With DFT (r2SCAN), we obtain for Sr2AuIn2 (C2/m) a partial DOS of Sr 4d states at E_F per eV and Sr atom of 0.51, a partial DOS of Au 5d states at E_F per eV and Au atom of 0.079, a partial DOS of In 5s states at E_F per eV and In atom of 0.033 and a partial DOS of In 5p states at E_F per eV and In atom of 0.82.

With hybrid DFT (HSE06), we obtain for HgBeS2 (Cm) a calculated direct gap E_g^dir of 2.07 eV, a calculated SOC-corrected band gap of 2.07 eV and a calculated smallest direct gap including spin–orbit coupling (SOC) of 2.07 eV.

Calculations on ScZrPt4Ga2 (P-6m2) with DFT (r2SCAN) yield a resistivity–mean free path product along the worst axis of 33.3 ×10⁻¹⁶ Ω m².

With r2SCAN+rVV10, we obtain for K8PaO6 (R-3) a reflectance at 450 nm of 13 %, a reflectance at 550 nm of 7 %, a reflectance at 633 nm of 6 % and a reflectance at 650 nm of 6 %.